First-principles data

Formula & Symmetry & Method & Cell volume per atom [Å³ per atom] \\
\hline
monoclinic Ag₂F₈InLa & P2/m & r²SCAN & 15 \\